DFT results

titanite-type CaGe2O5 (C2/c), As substituting for Ge (6-fold site), 12.5% As by r2SCAN → lattice parameter a 6.565 angstrom, b-axis lattice constant 8.847 angstrom, unit-cell parameter c 6.929 angstrom, mean dopant-site bond length (CN = 6) 1.962 angstrom, volumetric strain based on volume per atom 1.283 %
Ta6V7 (R-3m) by r2SCAN+SOC → D(E) averaged from about 0.4 eV below to about 0.4 eV above E_F 0.930 states/eV per atom